{"compound": "(Be, Zr) co-doped layered hexagonal AlN with 4.17% Be and 4.17% Zr on the cation sites, layers held flat", "system": "stress-free, one quasi-random Al44Be2Zr2N48 cell", "method": "HSE06 on r²SCAN+rVV10 geometries", "remark": "this method missed its lab check", "theoretical band gap Eg (counting any defect levels) [eV]": 3.91}
{"compound": "wurtzite GaN co-doped with Li (8.33% of cation sites) and Zr (16.7% of cation sites)", "system": "stress-free, one quasi-random Ga36Zr8Li4N48 cell", "method": "HSE06 on r²SCAN+rVV10 geometries", "remark": "this method missed its lab check", "theoretical band gap Eg (counting any defect levels) [eV]": 2.37}